## diffusion of the interstitial N along the coincidence interface of Si-terminated NiSi2(111) with Ti-terminated TiN(111), 7:12 coincidence cell, rotation angle 10.9°, TiN strained by -2.8% and -2.8%
PBEsol results
remark: the same calculation in r2SCAN missed its lab check; an idealized interface
E_segr vs the same defect in bulk NiSi₂ (<0 = bound): -2.21 eV